Formula; Space group; Theory; Remark; Formation enthalpy [eV/atom]
MgN2Ta; I4_1/amd; DFT-r2SCAN; -; -1.29
Mg4O5Sr; C2/m; DFT-r2SCAN; -; -2.82
Ti4WCo3; P4/mmm; DFT-PBEsol; -; -0.31
CdHg4Te5; Imm2; TPSS; doubtful: it includes the strain energy of another functional's geometry; -0.17
Al2GaSb3; Imm2; DFT-r2SCAN; -; -0.25
C3MoN3Ti5; P3m1; DFT-PBEsol; -; -1.25
Ba2CuIr; Amm2; DFT-PBEsol; -; -0.05
Al2AsIn4N5; P3m1; rev-vdW-DF2; doubtful: it includes the strain energy of another functional's geometry; -0.28
BaIn2Lu; P4/mmm; r2SCAN+SOC; doubtful: it includes the strain energy of another functional's geometry; -0.53
InLa2O6Ti; R-3; DFT-PBEsol; -; -2.88
NaPRb2; P6_3/mmc; DFT-PBEsol; -; -0.23
InSbTe3; Cmc21; r2SCAN+D3(BJ); -; -0.26
PbSTe; P6_3mc; rVV10; -; -0.09
GaPSi; R3m; PET-OMAD-S (machine-learned potential); -; -0.25
Ca2SSe2Sr; Immm; DFT-r2SCAN; -; -2.37
NaTe2Tl; P-6m2; PET-OMAD-S (machine-learned potential); -; -0.39